Relaxed structures from a DFT study of Ta on Ir's site at the 1/2⟨110⟩ 60° dislocation in Ir (Fm-3m)

They can include metastable forms and reference structures, such as a clean host or a free molecule. Learned potentials proposed many of the starting structures, and made any amorphous part.

The defect in the dipole's cell (Ir629Ta), relaxed in PBEsol with the first 426 atoms held:
630
Lattice="41.2196 0 -0.6772 1.2199 26.5685 0.7014 0 0 8.1259" pbc="T T T"
Ir 24.336 1.26 -0.314
Ir 26.027 3.374 -0.24
Ir 32.51 5.323 -0.163
Ir 27.737 5.492 -0.171
Ir 22.82 5.698 -0.175
Ir 40.429 3.069 -0.131
Ir 37.247 5.254 -0.142
Ir 34.148 7.5 -0.118
Ir 38.822 7.468 -0.115
Ir 29.502 7.641 -0.119
Ir 24.94 7.872 -0.109
Ir 20.484 8.04 -0.073
Ir 35.735 9.694 -0.085
Ir 40.367 9.702 -0.11
Ir 31.114 9.81 -0.072
Ir 26.536 10.019 -0.053
Ir 16.011 7.983 0.024
Ir 21.998 10.23 -0.01
Ir 28.119 12.183 -0.007
Ir 23.564 12.403 0.025
Ir 17.475 10.246 0.074
Ir 19.005 12.484 0.07
Ir 25.146 14.57 0.064
Ir 15.953 14.682 0.139
Ir 20.551 14.695 0.09
Ir 22.118 16.889 0.12
Ir 12.946 10.178 0.213
Ir 14.444 12.432 0.158
Ir 11.351 14.57 0.23
Ir 23.715 19.074 0.159
Ir 11.497 7.925 0.259
Ir 9.859 12.287 0.304
Ir 23.893 25.694 0.313
Ir 8.376 9.992 0.387
Ir 5.27 12.09 0.448
Ir 6.76 14.384 0.36
Ir 2.274 7.549 0.544
Ir 6.922 7.704 0.468
Ir 3.773 9.811 0.503
Ir 2.463 0.949 0.604
Ir 3.997 3.19 0.607
Ir 0.762 5.301 0.563
Ir 5.506 5.436 0.586
Ir 0.671 11.952 0.553
Ir 7.292 1.122 0.678
Ir 8.803 3.365 0.669
Ir 10.305 5.602 0.677
Ir 12.145 1.304 0.775
Ir 17.028 1.386 0.948
Ir 13.699 3.519 0.879
Ir 21.9 1.357 1.022
Ir 18.641 3.585 1.041
Ir 23.597 3.489 1.104
Ir 15.245 5.711 1.092
Ir 34.88 5.274 1.2
Ir 39.614 5.263 1.228
Ir 30.131 5.398 1.186
Ir 25.317 5.599 1.183
Ir 20.22 5.746 1.175
Ir 36.484 7.469 1.239
Ir 41.159 7.496 1.235
Ir 31.819 7.558 1.235
Ir 27.206 7.746 1.238
Ir 18.258 8.008 1.315
Ir 22.705 7.995 1.259
Ir 33.421 9.737 1.276
Ir 38.051 9.682 1.26
Ir 28.818 9.905 1.289
Ir 24.265 10.141 1.319
Ir 19.733 10.259 1.379
Ir 25.842 12.299 1.363
Ir 21.284 12.469 1.398
Ir 22.851 14.649 1.43
Ir 5.482 23.209 1.39
Ir 6.988 25.452 1.382
Ir 13.752 7.978 1.495
Ir 15.216 10.219 1.49
Ir 16.726 12.467 1.462
Ir 13.652 14.636 1.533
Ir 18.251 14.704 1.465
Ir 24.428 16.827 1.468
Ir 15.171 16.891 1.512
Ir 19.802 16.921 1.481
Ir 12.038 19.034 1.535
Ir 16.707 19.131 1.51
Ir 21.382 19.122 1.511
Ir 8.789 21.141 1.481
Ir 13.537 21.285 1.504
Ir 18.272 21.353 1.531
Ir 10.291 23.387 1.456
Ir 15.081 23.522 1.514
Ir 11.82 25.629 1.454
Ir 12.154 12.372 1.579
Ir 9.054 14.484 1.645
Ir 10.546 16.768 1.584
Ir 7.398 18.868 1.626
Ir 23.007 21.306 1.554
Ir 24.653 23.467 1.613
Ir 19.867 23.557 1.579
Ir 16.652 25.742 1.564
Ir 21.483 25.749 1.647
Ir 9.222 7.81 1.74
Ir 10.664 10.097 1.656
Ir 7.565 12.187 1.735
Ir 5.95 16.577 1.71
Ir 6.079 9.893 1.807
Ir 4.466 14.286 1.794
Ir 1.602 3.119 1.934
Ir 3.131 5.362 1.928
Ir 4.603 7.618 1.871
Ir 1.461 9.747 1.895
Ir 2.972 12.011 1.86
Ir 4.875 1.031 1.997
Ir 6.399 3.274 1.99
Ir 7.892 5.521 1.958
Ir 9.719 1.218 2.072
Ir 11.224 3.461 2.081
Ir 14.583 1.353 2.225
Ir 19.468 1.397 2.347
Ir 16.165 3.555 2.34
Ir 12.782 5.647 2.277
Ir 24.336 1.26 2.395
Ir 21.138 3.581 2.435
Ir 26.027 3.374 2.469
Ir 32.51 5.323 2.546
Ir 27.737 5.492 2.538
Ir 17.706 5.741 2.507
Ir 22.82 5.698 2.534
Ir 40.429 3.069 2.577
Ir 37.247 5.254 2.567
Ir 34.148 7.5 2.59
Ir 38.822 7.468 2.594
Ir 29.502 7.641 2.589
Ir 24.94 7.872 2.6
Ir 20.484 8.04 2.636
Ir 35.735 9.694 2.624
Ir 40.367 9.702 2.598
Ir 31.114 9.81 2.636
Ir 16.011 7.983 2.732
Ir 26.536 10.019 2.656
Ir 21.998 10.23 2.698
Ir 28.119 12.183 2.702
Ir 23.564 12.403 2.733
Ir 4.559 25.355 2.693
Ir 17.475 10.246 2.783
Ir 19.005 12.484 2.778
Ir 25.146 14.57 2.772
Ir 15.953 14.682 2.848
Ir 20.551 14.695 2.799
Ir 17.486 16.921 2.847
Ir 22.118 16.889 2.828
Ir 6.395 21.055 2.807
Ir 11.166 21.22 2.848
Ir 7.888 23.301 2.78
Ir 12.688 23.464 2.837
Ir 9.407 25.544 2.772
Ir 12.946 10.178 2.922
Ir 14.444 12.432 2.867
Ir 11.351 14.57 2.938
Ir 12.857 16.839 2.896
Ir 9.711 18.96 2.923
Ir 14.371 19.093 2.871
Ir 19.045 19.142 2.863
Ir 23.715 19.074 2.867
Ir 15.905 21.333 2.87
Ir 20.639 21.343 2.898
Ir 17.475 23.554 2.904
Ir 14.233 25.7 2.857
Ir 11.497 7.925 2.968
Ir 9.859 12.287 3.013
Ir 8.244 16.68 2.993
Ir 22.258 23.529 2.953
Ir 23.893 25.694 3.022
Ir 19.07 25.762 2.969
Ir 8.376 9.992 3.096
Ir 6.76 14.384 3.069
Ir 5.106 18.754 3.079
Ir 6.922 7.704 3.177
Ir 3.773 9.811 3.212
Ir 5.27 12.09 3.156
Ir 2.463 0.949 3.312
Ir 3.997 3.19 3.316
Ir 0.762 5.301 3.272
Ir 5.506 5.436 3.295
Ir 2.274 7.549 3.253
Ir 0.671 11.952 3.262
Ir 7.292 1.122 3.386
Ir 8.803 3.365 3.377
Ir 10.305 5.602 3.386
Ir 12.145 1.304 3.484
Ir 13.699 3.519 3.587
Ir 17.028 1.386 3.657
Ir 21.9 1.357 3.731
Ir 18.641 3.585 3.749
Ir 23.597 3.489 3.813
Ir 15.245 5.711 3.801
Ir 34.88 5.274 3.908
Ir 39.614 5.263 3.937
Ir 30.131 5.398 3.894
Ir 25.317 5.599 3.892
Ir 20.22 5.746 3.883
Ir 36.484 7.469 3.947
Ir 41.159 7.496 3.944
Ir 31.819 7.558 3.943
Ir 27.206 7.746 3.947
Ir 18.258 8.008 4.023
Ir 22.705 7.995 3.968
Ir 33.421 9.737 3.985
Ir 38.051 9.682 3.968
Ir 28.818 9.905 3.998
Ir 24.265 10.141 4.028
Ir 19.733 10.259 4.088
Ir 25.842 12.299 4.071
Ir 21.284 12.469 4.106
Ir 22.851 14.649 4.139
Ir 5.482 23.209 4.098
Ir 6.988 25.452 4.091
Ir 13.752 7.978 4.203
Ir 15.216 10.219 4.199
Ir 16.726 12.467 4.17
Ir 13.652 14.636 4.241
Ir 18.251 14.704 4.174
Ir 24.428 16.827 4.177
Ir 15.171 16.891 4.221
Ir 19.802 16.921 4.19
Ir 12.038 19.034 4.244
Ir 16.707 19.132 4.218
Ir 21.382 19.122 4.219
Ir 8.789 21.141 4.19
Ir 13.537 21.285 4.213
Ir 18.272 21.353 4.239
Ir 10.291 23.387 4.164
Ir 15.081 23.522 4.222
Ir 11.82 25.629 4.163
Ir 12.154 12.372 4.288
Ir 10.546 16.768 4.292
Ir 7.398 18.868 4.335
Ir 23.007 21.306 4.263
Ir 24.653 23.467 4.322
Ir 19.867 23.557 4.287
Ir 16.652 25.742 4.273
Ir 9.222 7.81 4.449
Ir 10.664 10.097 4.365
Ir 7.565 12.187 4.444
Ir 9.054 14.484 4.353
Ir 5.95 16.577 4.419
Ir 21.483 25.749 4.355
Ir 6.079 9.893 4.516
Ir 4.466 14.286 4.503
Ir 1.602 3.119 4.642
Ir 3.131 5.362 4.637
Ir 4.603 7.618 4.579
Ir 1.461 9.747 4.604
Ir 2.972 12.011 4.569
Ir 4.875 1.031 4.705
Ir 6.399 3.274 4.699
Ir 7.892 5.521 4.667
Ir 9.719 1.218 4.78
Ir 11.224 3.461 4.79
Ir 14.583 1.353 4.933
Ir 16.165 3.555 5.048
Ir 12.782 5.647 4.985
Ir 24.336 1.26 5.103
Ir 19.468 1.397 5.056
Ir 21.138 3.581 5.144
Ir 26.027 3.374 5.178
Ir 27.737 5.492 5.246
Ir 17.706 5.741 5.216
Ir 22.82 5.698 5.243
Ir 40.429 3.069 5.286
Ir 32.51 5.323 5.254
Ir 37.247 5.254 5.275
Ir 34.148 7.5 5.299
Ir 38.822 7.468 5.302
Ir 29.502 7.641 5.298
Ir 24.94 7.872 5.308
Ir 20.484 8.04 5.344
Ir 35.735 9.694 5.333
Ir 40.367 9.702 5.307
Ir 31.114 9.81 5.345
Ir 16.011 7.983 5.441
Ir 26.536 10.019 5.365
Ir 21.998 10.23 5.407
Ir 28.119 12.183 5.411
Ir 23.564 12.403 5.442
Ir 4.559 25.355 5.402
Ir 17.475 10.246 5.492
Ir 19.005 12.484 5.487
Ir 25.146 14.57 5.481
Ir 20.551 14.695 5.508
Ir 22.118 16.889 5.537
Ir 6.395 21.055 5.516
Ir 7.888 23.301 5.489
Ir 12.688 23.464 5.546
Ir 9.407 25.544 5.481
Ir 12.946 10.178 5.63
Ir 14.444 12.432 5.576
Ir 11.351 14.57 5.647
Ir 15.953 14.682 5.556
Ir 12.857 16.839 5.605
Ir 17.486 16.921 5.556
Ir 9.711 18.96 5.631
Ir 14.371 19.093 5.58
Ir 19.045 19.142 5.572
Ir 23.715 19.074 5.576
Ir 11.166 21.22 5.557
Ir 15.905 21.333 5.579
Ir 20.639 21.343 5.607
Ir 17.475 23.554 5.613
Ir 14.233 25.7 5.565
Ir 11.497 7.925 5.676
Ir 9.859 12.287 5.722
Ir 8.244 16.68 5.702
Ir 22.258 23.529 5.662
Ir 23.893 25.694 5.73
Ir 19.07 25.762 5.678
Ir 8.376 9.992 5.804
Ir 6.76 14.384 5.778
Ir 5.106 18.754 5.788
Ir 6.922 7.704 5.885
Ir 3.773 9.811 5.921
Ir 5.27 12.09 5.865
Ir 2.463 0.949 6.021
Ir 3.997 3.19 6.024
Ir 0.762 5.301 5.981
Ir 5.506 5.436 6.003
Ir 2.274 7.549 5.961
Ir 0.671 11.952 5.971
Ir 7.292 1.122 6.095
Ir 8.803 3.365 6.086
Ir 10.305 5.602 6.094
Ir 12.145 1.304 6.192
Ir 13.699 3.519 6.296
Ir 17.028 1.386 6.366
Ir 21.9 1.357 6.439
Ir 23.597 3.489 6.521
Ir 18.641 3.585 6.458
Ir 15.245 5.711 6.509
Ir 34.88 5.274 6.617
Ir 39.614 5.263 6.645
Ir 30.131 5.398 6.603
Ir 25.317 5.599 6.6
Ir 20.22 5.746 6.592
Ir 36.484 7.469 6.656
Ir 41.159 7.496 6.652
Ir 31.819 7.558 6.652
Ir 27.206 7.746 6.655
Ir 18.258 8.008 6.732
Ir 22.705 7.995 6.677
Ir 33.421 9.737 6.694
Ir 38.051 9.682 6.677
Ir 28.818 9.905 6.707
Ir 24.265 10.141 6.737
Ir 19.733 10.259 6.796
Ir 25.842 12.299 6.78
Ir 21.284 12.469 6.815
Ir 22.851 14.649 6.848
Ir 5.482 23.209 6.807
Ir 6.988 25.452 6.799
Ir 13.752 7.978 6.912
Ir 15.216 10.219 6.908
Ir 16.726 12.467 6.879
Ir 18.251 14.704 6.882
Ir 24.428 16.827 6.886
Ir 15.171 16.891 6.929
Ir 19.802 16.921 6.899
Ir 16.707 19.132 6.927
Ir 21.382 19.122 6.928
Ir 8.789 21.141 6.899
Ir 13.537 21.285 6.922
Ir 18.272 21.353 6.948
Ir 10.291 23.387 6.873
Ir 15.081 23.522 6.931
Ir 11.82 25.629 6.871
Ir 12.154 12.372 6.997
Ir 13.652 14.636 6.95
Ir 10.546 16.768 7.001
Ir 7.398 18.868 7.043
Ir 12.038 19.034 6.952
Ir 23.007 21.306 6.971
Ir 24.653 23.467 7.03
Ir 19.867 23.557 6.996
Ir 16.652 25.742 6.982
Ir 10.664 10.097 7.074
Ir 9.054 14.484 7.062
Ir 5.95 16.577 7.128
Ir 21.483 25.749 7.064
Ir 9.222 7.81 7.158
Ir 6.079 9.893 7.224
Ir 7.565 12.187 7.153
Ir 4.466 14.286 7.211
Ir 3.131 5.362 7.346
Ir 4.603 7.618 7.288
Ir 1.461 9.747 7.313
Ir 2.972 12.011 7.277
Ir 4.875 1.031 7.414
Ir 1.602 3.119 7.351
Ir 6.399 3.274 7.407
Ir 7.892 5.521 7.376
Ir 9.719 1.218 7.489
Ir 11.224 3.461 7.498
Ir 14.583 1.353 7.642
Ir 12.782 5.647 7.694
Ir 19.468 1.397 7.765
Ir 16.165 3.555 7.757
Ir 21.138 3.581 7.852
Ir 17.706 5.741 7.925
Ir 4.559 25.355 8.11
Ir 6.395 21.055 8.225
Ir 7.888 23.301 8.198
Ir 9.407 25.544 8.19
Ir 12.857 16.839 8.313
Ir 17.486 16.921 8.265
Ir 9.711 18.96 8.34
Ir 14.371 19.093 8.289
Ir 19.045 19.142 8.28
Ir 11.166 21.22 8.266
Ir 15.905 21.333 8.287
Ir 20.639 21.343 8.316
Ir 12.688 23.464 8.254
Ir 17.475 23.554 8.321
Ir 14.233 25.7 8.274
Ir 8.244 16.68 8.411
Ir 22.258 23.529 8.371
Ir 19.07 25.762 8.387
Ir 5.106 18.754 8.497
Ir 34.022 0.871 -0.26
Ir 29.192 1.039 -0.291
Ir 38.851 0.856 -0.186
Ir 35.644 3.057 -0.191
Ir 30.855 3.171 -0.223
Ir 37.293 11.9 -0.064
Ir 38.823 14.134 -0.054
Ir 40.335 16.381 -0.076
Ir 41.8 18.626 -0.058
Ir 32.692 11.982 -0.033
Ir 34.264 14.155 0.003
Ir 29.707 14.349 0.036
Ir 35.82 16.353 0.027
Ir 31.285 16.506 0.08
Ir 26.728 16.741 0.108
Ir 37.282 18.643 0.103
Ir 32.878 18.66 0.143
Ir 28.343 18.903 0.158
Ta 35.232 20.816 0.212
Ir 30.19 21.05 0.212
Ir 25.38 21.24 0.207
Ir 40.239 20.884 0.278
Ir 36.819 23.004 0.334
Ir 31.913 23.155 0.285
Ir 27.055 23.379 0.269
Ir 28.733 25.498 0.339
Ir 3.664 16.477 0.444
Ir 38.503 25.24 0.439
Ir 33.603 25.277 0.368
Ir 2.172 14.21 0.515
Ir 41.78 23.071 0.477
Ir 36.431 0.847 1.125
Ir 31.61 0.944 1.074
Ir 26.766 1.15 1.052
Ir 33.253 3.098 1.144
Ir 28.448 3.265 1.123
Ir 38.035 3.05 1.189
Ir 34.991 11.922 1.308
Ir 39.59 11.914 1.265
Ir 30.399 12.07 1.334
Ir 36.547 14.118 1.329
Ir 41.103 14.161 1.253
Ir 38.075 16.365 1.334
Ir 3.973 20.987 1.338
Ir 2.131 25.28 1.273
Ir 31.982 14.231 1.374
Ir 27.43 14.466 1.406
Ir 33.551 16.388 1.411
Ir 39.538 18.623 1.399
Ir 29.014 16.633 1.451
Ir 35.07 18.53 1.512
Ir 30.622 18.788 1.507
Ir 26.037 19 1.513
Ir 32.644 20.941 1.571
Ir 37.78 20.868 1.598
Ir 27.768 21.153 1.562
Ir 29.476 23.273 1.629
Ir 34.35 23.037 1.655
Ir 39.321 23.037 1.746
Ir 36.03 25.217 1.745
Ir 31.166 25.383 1.705
Ir 26.308 25.605 1.682
Ir 2.837 18.653 1.849
Ir 0.053 0.89 1.907
Ir 1.384 16.41 1.883
Ir 40.915 25.242 1.856
Ir 34.023 0.876 2.448
Ir 29.188 1.042 2.417
Ir 1.496 20.938 2.44
Ir 38.85 0.856 2.523
Ir 35.644 3.058 2.517
Ir 30.856 3.167 2.488
Ir 37.293 11.899 2.645
Ir 40.337 16.381 2.631
Ir 41.803 18.622 2.645
Ir 32.691 11.979 2.676
Ir 34.262 14.147 2.711
Ir 38.824 14.135 2.653
Ir 29.708 14.35 2.744
Ir 35.829 16.31 2.742
Ir 3.052 23.12 2.665
Ir 31.286 16.508 2.79
Ir 26.726 16.74 2.816
Ir 37.299 18.584 2.803
Ir 32.857 18.646 2.852
Ir 28.339 18.902 2.864
Ir 35.25 20.855 2.893
Ir 30.143 21.048 2.93
Ir 25.382 21.241 2.916
Ir 40.288 20.886 2.999
Ir 36.833 23.012 3.046
Ir 31.906 23.152 2.996
Ir 27.055 23.381 2.977
Ir 28.733 25.499 3.046
Ir 38.466 25.212 3.14
Ir 33.587 25.298 3.09
Ir 2.171 14.21 3.224
Ir 3.663 16.477 3.153
Ir 41.801 23.08 3.189
Ir 36.432 0.846 3.832
Ir 31.61 0.94 3.786
Ir 26.766 1.15 3.761
Ir 28.446 3.265 3.831
Ir 38.034 3.049 3.898
Ir 33.252 3.099 3.853
Ir 34.991 11.92 4.017
Ir 39.591 11.917 3.974
Ir 30.4 12.072 4.043
Ir 36.548 14.114 4.042
Ir 41.103 14.161 3.962
Ir 38.086 16.359 4.046
Ir 3.969 20.986 4.048
Ir 2.138 25.284 3.981
Ir 31.983 14.234 4.083
Ir 27.43 14.466 4.114
Ir 33.555 16.396 4.12
Ir 39.546 18.625 4.107
Ir 29.013 16.632 4.16
Ir 35.081 18.567 4.19
Ir 30.616 18.788 4.217
Ir 26.035 18.999 4.222
Ir 32.628 20.932 4.279
Ir 37.798 20.859 4.293
Ir 27.761 21.153 4.274
Ir 29.469 23.278 4.34
Ir 34.341 23.04 4.365
Ir 31.157 25.385 4.413
Ir 26.309 25.605 4.391
Ir 39.329 23.041 4.456
Ir 36.025 25.216 4.453
Ir 0.051 0.889 4.615
Ir 1.384 16.409 4.592
Ir 2.838 18.652 4.558
Ir 40.916 25.243 4.562
Ir 29.188 1.042 5.128
Ir 34.023 0.874 5.159
Ir 38.851 0.857 5.23
Ir 35.644 3.058 5.226
Ir 30.856 3.168 5.193
Ir 1.498 20.938 5.152
Ir 40.338 16.38 5.342
Ir 37.293 11.899 5.352
Ir 32.691 11.979 5.384
Ir 34.262 14.149 5.421
Ir 38.824 14.133 5.364
Ir 35.829 16.323 5.43
Ir 41.804 18.619 5.358
Ir 3.051 23.122 5.374
Ir 29.708 14.35 5.454
Ir 31.285 16.508 5.499
Ir 26.726 16.74 5.525
Ir 37.299 18.589 5.512
Ir 32.856 18.645 5.561
Ir 28.339 18.903 5.577
Ir 30.143 21.047 5.62
Ir 25.382 21.24 5.623
Ir 35.255 20.87 5.665
Ir 40.286 20.883 5.689
Ir 31.903 23.151 5.7
Ir 27.055 23.381 5.687
Ir 36.839 23.023 5.754
Ir 33.583 25.299 5.776
Ir 28.733 25.498 5.757
Ir 2.171 14.211 5.933
Ir 3.663 16.476 5.861
Ir 41.794 23.081 5.897
Ir 38.468 25.216 5.851
Ir 36.431 0.847 6.539
Ir 31.61 0.943 6.497
Ir 26.766 1.15 6.47
Ir 28.448 3.265 6.54
Ir 38.036 3.05 6.606
Ir 33.253 3.098 6.562
Ir 34.991 11.922 6.726
Ir 39.59 11.913 6.683
Ir 41.102 14.161 6.671
Ir 2.137 25.284 6.691
Ir 30.399 12.07 6.75
Ir 36.546 14.118 6.752
Ir 31.981 14.232 6.792
Ir 27.43 14.467 6.823
Ir 33.552 16.39 6.83
Ir 38.077 16.363 6.755
Ir 39.537 18.634 6.821
Ir 3.967 20.987 6.754
Ir 29.013 16.633 6.869
Ir 35.075 18.532 6.857
Ir 30.624 18.791 6.927
Ir 26.036 19 6.931
Ir 32.641 20.944 6.984
Ir 37.782 20.878 6.994
Ir 27.766 21.153 6.985
Ir 29.474 23.273 7.049
Ir 34.359 23.041 7.084
Ir 31.165 25.383 7.122
Ir 26.309 25.605 7.1
Ir 39.324 23.045 7.165
Ir 36.032 25.219 7.163
Ir 0.053 0.891 7.324
Ir 1.384 16.41 7.303
Ir 2.837 18.653 7.268
Ir 40.919 25.244 7.269
Ir 1.488 20.938 7.858
Ir 3.046 23.119 8.083
